Calculated properties

Task: estimate the r2SCAN+U result for BaV6O16 [P-1].
Answer: crystal density 3.38 g cm⁻³ and energy above the lowest-energy combination of other phases 22 meV atom⁻¹

Q: What does DFT-HSE06 give for LiCa3IrO6 [R-3c]?
A: The theoretical smallest direct band-gap energy Eg,dir is 1.48 eV.

Q: What does r2SCAN+rVV10 give for ZnAl2GeSe6 [P-4, no. 81]?
A: The magnetic moment per atom is 0.00 μB per atom.

Q: What does DFT-r2SCAN give for NdCoSb2 [P4/nmm, no. 129] (remark: 4f moments left out)?
A: The largest atomic magnetic moment is 1.39 μ_B, the saturation magnetisation μ_0M_s is 0.00 T, the Fermi-level spin polarization magnitude is 0.00 % and the ferromagnetic stabilization energy relative to the lowest competing magnetic order is -15 meV per magnetic atom.

Q: What does DFT-HSE06 give for InOsO4 [I41md]?
A: The mean AM spin splitting at the HSE06 level is 0.122 eV.

Q: What does r2SCAN+rVV10 give for Bi3InTe6 [C2/m, no. 12]?
A: The ΔHf is -0.28 eV atom⁻¹.

Task: estimate the DFT-PBEsol result for ordered Hf0.5Ti0.5Mn2 [F-43m, no. 216].
Answer: bulk modulus K 216 GPa

Task: estimate the r2SCAN+rVV10 result for Ir2B [Pmmn, no. 59] (NSP calculation).
Answer: crystal density 17.80 g cm⁻³, atomization energy per atom 7.35 eV atom⁻¹ and DOS(EF) 0.44 per eV per atom

Task: estimate the DFT-r2SCAN result for Sc4In2O9(01-11) surface [P-3c1, no. 165].
Answer: surface energy σ 1.62 J/m²

Q: What does r2SCAN+rVV10 give for LuMnAsTe(001) surface [P4/nmm, no. 129]?
A: The surface energy σ is 0.53 J/m².

Task: estimate the diffusion Monte Carlo on cohesion (with LDA's fixed nodes) result for tetragonal BaC2 [I4/mmm].
Answer: atomisation energy per atom calculated with diffusion QMC 5.79 eV atom⁻¹

Q: What does DFT-r2SCAN give for In7Te [Fm-3m]?
A: The volume is 28.0 Å³ per atom.